Simulation summary

Calculations on an O atom (bonded to 2 Ga and 1 Zn; to 2 In, 1 Ga and 1 Zn without the defect; 1.83 Å from the defect) at an O vacancy holding one H (charge -1; as H on metal; the missing O was bonded to 1 In, 1 Ga and 2 Zn; nearest metals Zn at 1.6 Å, Zn at 1.9 Å, Ga at 2.2 Å, In at 2.6 Å and Ga at 3.0 Å) in amorphous InGaZnO4 (cooled at 3 K/ps) with LAK on r²SCAN geometries (remark: such values missed their lab check; a learned potential made the glass; metals trap two of the electrons, and in HSE06 such forms are almost never as stable as charge +1; the sign means little, as η is near 1) yield a ¹⁷O quadrupole coupling C_Q (eQV_zz/h) of 2.83 MHz.

Calculations on an O atom (bonded to 2 In and 2 Zn; 2.73 Å from the defect) at an O vacancy holding one H (charge -1; as H on metal; the missing O was bonded to 2 In and 2 Zn; nearest metals Zn at 1.8 Å, In at 2.0 Å, Zn at 2.3 Å, In at 2.7 Å and In at 3.7 Å) in amorphous phase of In-Ga-Zn-O with 5:1:6 cation stoichiometry with HSE06 on r²SCAN geometries (remark: such values missed their lab check; a learned potential made the glass; it may ionize in a larger cell; metals trap two of the electrons, and in HSE06 such forms are almost never as stable as charge +1) yield a ¹⁷O quadrupole coupling C_Q (eQV_zz/h) of -1.96 MHz.

With HSE06 on r²SCAN geometries, we obtain for an O atom (bonded to 3 In and 1 Ga; 3.60 Å from the defect) at interstitial H (charge -1; as a hydroxyl; nearest metals Zn at 2.4 Å, In at 2.7 Å, In at 2.8 Å, Ga at 2.9 Å and In at 3.1 Å) in amorphous phase of In-Ga-Zn-O with 2:2:1 cation stoichiometry (remark: such values missed their lab check; a learned potential made the glass; metals trap two of the electrons, and in HSE06 such forms are almost never as stable as charge +1) a ¹⁷O quadrupole coupling C_Q (eQV_zz/h) of -2.92 MHz.

Calculations on an O atom (bonded to 3 Ga at 1.89 to 2.04 Å) in amorphous In-Ga oxide (In:Ga = 3:1) (defect-free, quenched sample 1) with LAK on r²SCAN geometries (remark: such values missed their lab check; a learned potential made the glass) yield a ¹⁷O quadrupole coupling C_Q (eQV_zz/h) of 3.04 MHz.

Calculations on an O atom (bonded to 1 In, 1 Ga and 1 Zn; 2.90 Å from the defect) at an O vacancy holding one H (charge +1; as H on metal; the missing O was bonded to 1 In and 2 Zn; nearest metals Zn at 1.8 Å, In at 2.0 Å, Zn at 3.0 Å, Zn at 3.1 Å and Ga at 3.1 Å) in amorphous phase of In-Ga-Zn-O with 1:1:4 cation stoichiometry with HSE06 on r²SCAN geometries (remark: such values missed their lab check; a learned potential made the glass) yield a ¹⁷O quadrupole coupling C_Q (eQV_zz/h) of 5.16 MHz.

Calculations on an O atom (bonded to 1 In and 3 Zn at 1.89 to 2.41 Å) in amorphous oxide of In and Zn in the atomic ratio 1:5 (defect-free, quenched sample 2) with LAK on r²SCAN geometries (remark: such values missed their lab check; a learned potential made the glass) yield a ¹⁷O quadrupole coupling C_Q (eQV_zz/h) of 3.66 MHz.

Calculations on an O atom (bonded to 3 Ga; 3.17 Å from the defect) at an O vacancy holding two H (charge +2; as one H on metal and a hydroxyl; the missing O was bonded to 3 Ga; nearest metals Ga at 1.8 Å, Ga at 1.9 Å, Ga at 2.2 Å, Ga at 2.8 Å and Ga at 2.9 Å) in Ga₂O₃ (amorphous) with HSE06 on r²SCAN geometries (remark: such values missed their lab check; a learned potential made the glass; the sign means little, as η is near 1) yield a ¹⁷O quadrupole coupling C_Q (eQV_zz/h) of 5.64 MHz.

With LAK on r²SCAN geometries, we obtain for an O atom (bonded to 3 In and 1 Zn; 3.58 Å from the defect) at interstitial H (charge -1; as a hydroxyl; nearest metals In at 2.6 Å, In at 2.6 Å, Zn at 2.7 Å, In at 2.7 Å and In at 2.9 Å) in amorphous oxide of In and Zn in the atomic ratio 1:1 (remark: such values missed their lab check; a learned potential made the glass; it may ionize in a larger cell; metals trap two of the electrons, and in HSE06 such forms are almost never as stable as charge +1) a ¹⁷O quadrupole coupling C_Q (eQV_zz/h) of -1.18 MHz.

Calculations on an O atom (bonded to 2 In and 2 Zn at 2.01 to 2.32 Å) in amorphous In-Zn oxide (In:Zn = 1:3) (defect-free, quenched sample 1) with r²SCAN with semicore states (remark: such values missed their lab check; a learned potential made the glass) yield a ¹⁷O quadrupole coupling C_Q (eQV_zz/h) of 3.30 MHz.

With LAK on r²SCAN geometries, we obtain for an O atom (bonded to 2 In, 1 Ga and 1 Zn; 2.99 Å from the defect) at an O vacancy holding one H (charge -1; as H on metal; the missing O was bonded to 2 In and 1 Ga; nearest metals In at 2.0 Å, In at 2.3 Å, Ga at 2.4 Å, Ga at 3.0 Å and Zn at 3.5 Å) in amorphous phase of In-Ga-Zn-O with 3:1:2 cation stoichiometry (remark: such values missed their lab check; a learned potential made the glass; metals trap two of the electrons, and in HSE06 such forms are almost never as stable as charge +1) a ¹⁷O quadrupole coupling C_Q (eQV_zz/h) of 3.18 MHz.

Calculations on an O atom (bonded to 3 In at 2.07 to 2.14 Å) in amorphous phase of In-Ga-Zn-O with 4:2:3 cation stoichiometry (defect-free, quenched sample 3) with HSE06 on r²SCAN geometries (remark: such values missed their lab check; a learned potential made the glass) yield a ¹⁷O quadrupole coupling C_Q (eQV_zz/h) of 3.65 MHz.

With LAK on r²SCAN geometries, we obtain for an O atom (bonded to 2 In and 1 Ga; 3.32 Å from the defect) at an O vacancy holding one H (charge -1; as H on metal; the missing O was bonded to 3 In and 1 Ga; nearest metals Ga at 2.0 Å, In at 2.3 Å, In at 2.3 Å, In at 2.8 Å and Zn at 3.5 Å) in amorphous In-Ga-Zn oxide (In:Ga:Zn = 3:2:1) (remark: such values missed their lab check; a learned potential made the glass; it may ionize in a larger cell; metals trap two of the electrons, and in HSE06 such forms are almost never as stable as charge +1; includes a lasting rearrangement of the glass) a ¹⁷O quadrupole coupling C_Q (eQV_zz/h) of 5.22 MHz.

Calculations on an O atom (neighbours Zn at 2.10 Å (which has 5 O), In at 2.20 Å (5 O), In at 2.27 Å (5 O), In at 2.33 Å (6 O); 2.66 Å from the defect) at an O vacancy (charge +2; the missing O was bonded to 2 In and 2 Zn; nearest metals Zn at 2.5 Å, Zn at 2.5 Å, In at 2.5 Å, In at 3.0 Å and Zn at 3.1 Å) in amorphous phase of In-Ga-Zn-O with 2:1:3 cation stoichiometry with LAK on r²SCAN geometries (remark: such values missed their lab check; a learned potential made the glass; the sign means little, as η is near 1) yield a ¹⁷O quadrupole coupling C_Q (eQV_zz/h) of 1.79 MHz and an electric-field-gradient (EFG) asymmetry η of 0.74.

With HSE06 on r²SCAN geometries, we obtain for an O atom (bonded to 3 In and 1 Zn; 3.67 Å from the defect) at interstitial H (charge +1; as a hydroxyl; nearest metals Zn at 2.4 Å, Ga at 2.5 Å, In at 2.6 Å, In at 2.7 Å and In at 2.7 Å) in amorphous phase of In-Ga-Zn-O with 2:1:1 cation stoichiometry (remark: such values missed their lab check; a learned potential made the glass) a ¹⁷O quadrupole coupling C_Q (eQV_zz/h) of 2.46 MHz.

With r²SCAN with semicore states, we obtain for an O atom (bonded to 1 Ga and 2 Zn at 1.81 to 1.99 Å) in amorphous oxide of Ga and Zn in the atomic ratio 1:1 (defect-free, quenched sample 2) (remark: such values missed their lab check; a learned potential made the glass) a ¹⁷O quadrupole coupling C_Q (eQV_zz/h) of 4.82 MHz.

With HSE06 on r²SCAN geometries, we obtain for an O atom (bonded to 2 Ga and 1 Zn; to 1 Ga and 2 Zn without the defect; 2.62 Å from the defect) at an O vacancy holding one H (charge -1; as H on metal; the missing O was bonded to 1 In, 1 Ga and 1 Zn; nearest metals Zn at 1.5 Å, Ga at 1.6 Å, In at 2.4 Å, Ga at 3.1 Å and Zn at 3.3 Å) in amorphous phase of In-Ga-Zn-O with 1:3:2 cation stoichiometry (remark: such values missed their lab check; a learned potential made the glass; the structure isn't a minimum in HSE06; metals trap two of the electrons, and in HSE06 such forms are almost never as stable as charge +1) a ¹⁷O quadrupole coupling C_Q (eQV_zz/h) of 5.81 MHz.

With r²SCAN, we obtain for an O atom (of a hydroxyl; neighbours Zn at 1.94 Å (which has 4 O), Zn at 2.03 Å (4 O), In at 2.43 Å (6 O); H at 0.973 Å; 0.97 Å from the defect) at interstitial H (charge -1; as a hydroxyl; nearest metals Zn at 2.3 Å, In at 2.5 Å, Zn at 2.5 Å, In at 2.6 Å and Ga at 2.7 Å) in amorphous phase of In-Ga-Zn-O with 2:1:2 cation stoichiometry (remark: such values missed their lab check; a learned potential made the glass; it may ionize in a larger cell; metals trap two of the electrons, and in HSE06 such forms are almost never as stable as charge +1; includes a lasting rearrangement of the glass) a ¹⁷O quadrupole coupling C_Q (eQV_zz/h) of -5.69 MHz and an electric-field-gradient (EFG) asymmetry η of 0.29.

Calculations on an O atom (bonded to 3 In; 2.79 Å from the defect) at an O vacancy holding two H (charge +2; as one H on metal and a hydroxyl; the missing O was bonded to 3 In; nearest metals In at 2.1 Å, In at 2.1 Å, In at 2.3 Å, In at 3.4 Å and In at 3.6 Å) in amorphous In-Zn oxide (In:Zn = 5:1) with LAK on r²SCAN geometries (remark: such values missed their lab check; a learned potential made the glass; includes a lasting rearrangement of the glass) yield a ¹⁷O quadrupole coupling C_Q (eQV_zz/h) of 5.13 MHz.

Calculations on an O atom (bonded to 4 In at 2.16 to 2.25 Å) in In₂O₃ (amorphous) (defect-free, quenched sample 3) with r²SCAN with semicore states (remark: such values missed their lab check; a learned potential made the glass) yield a ¹⁷O quadrupole coupling C_Q (eQV_zz/h) of -2.54 MHz.

Calculations on an O atom (bonded to 2 Ga and 1 Zn at 1.83 to 2.03 Å) in amorphous phase of In-Ga-Zn-O with 1:2:1 cation stoichiometry (defect-free, quenched sample 4) with r²SCAN (remark: such values missed their lab check; a learned potential made the glass) yield a ¹⁷O quadrupole coupling C_Q (eQV_zz/h) of -5.50 MHz and an electric-field-gradient (EFG) asymmetry η of 0.74.

With LAK on r²SCAN geometries, we obtain for an O atom (bonded to 2 In and 2 Zn; 3.16 Å from the defect) at an O vacancy (charge 0; the missing O was bonded to 2 In, 1 Ga and 1 Zn; nearest metals Zn at 1.8 Å, In at 1.8 Å, Ga at 2.3 Å, In at 2.6 Å and Zn at 3.3 Å) in amorphous In-Ga-Zn oxide (In:Ga:Zn = 1:3:6) (remark: such values missed their lab check; a learned potential made the glass; it may ionize in a larger cell) a ¹⁷O quadrupole coupling C_Q (eQV_zz/h) of -1.13 MHz.

Calculations on an O atom (bonded to 3 Ga and 1 Zn at 1.92 to 2.03 Å) in amorphous Ga-Zn oxide (Ga:Zn = 5:1) (defect-free, quenched sample 1) with r²SCAN (remark: such values missed their lab check; a learned potential made the glass) yield a ¹⁷O quadrupole coupling C_Q (eQV_zz/h) of 1.62 MHz and an electric-field-gradient (EFG) asymmetry η of 0.55.

Calculations on an O atom (bonded to 1 Ga and 2 Zn; 3.75 Å from the defect) at interstitial H (charge +1; as a hydroxyl; nearest metals Ga at 2.4 Å, Zn at 2.5 Å, Zn at 2.6 Å, Ga at 2.8 Å and Zn at 3.1 Å) in amorphous oxide of Ga and Zn in the atomic ratio 1:2 with HSE06 on r²SCAN geometries (remark: such values missed their lab check; a learned potential made the glass; the sign means little, as η is near 1) yield a ¹⁷O quadrupole coupling C_Q (eQV_zz/h) of -5.07 MHz.

Calculations on an O atom (bonded to 1 In and 2 Ga at 1.86 to 2.09 Å) in amorphous phase of In-Ga-Zn-O with 1:4:1 cation stoichiometry (defect-free, quenched sample 2) with HSE06 on r²SCAN geometries (remark: such values missed their lab check; a learned potential made the glass) yield a ¹⁷O quadrupole coupling C_Q (eQV_zz/h) of 5.28 MHz.